r²SCAN+rVV10 gives cubic Lu2O3 (110)/cubic CsBr (110) a work per unit area to separate the interface into two free surfaces of 0.51 J/m2, a minimum interfacial distance of 2.89 Å and an interface dipole (ID) of 0.40 eV.